First-principles data

## V2CoAl in I4/mmm
r2SCAN meta-GGA results
ρλ along the worst axis: 28.7 ×10⁻¹⁶ Ω m²
current spin polarisation P: 1 %

## ZnNiTe in R3m
r²SCAN+rVV10 results
ρλ along the worst axis: 67.6 ×10⁻¹⁶ Ω m²

## LaIn2Pb in P4/mmm
r2SCAN meta-GGA results
ρλ along the worst axis: 12.7 ×10⁻¹⁶ Ω m²

## Pa2NiC2 in I4/mmm
r2SCAN meta-GGA results
ρλ along the worst axis: 33.2 ×10⁻¹⁶ Ω m²

## MgRh14Cu in P4/mmm
r2SCAN meta-GGA results
ρλ along the worst axis: 10.8 ×10⁻¹⁶ Ω m²
current spin polarisation P: 1 %

## YTiGa in P4/nmm
r2SCAN meta-GGA results
ρλ along the worst axis: 45.0 ×10⁻¹⁶ Ω m²
current spin polarisation P: 57 %

## Zr2NiZn3 in P6_3/mmc
r2SCAN meta-GGA results
ρλ along the worst axis: 19.2 ×10⁻¹⁶ Ω m²
current spin polarisation P: -18 %

## LaFe2Si2 in I4/mmm
r2SCAN meta-GGA results
ρλ along the worst axis: 23.4 ×10⁻¹⁶ Ω m²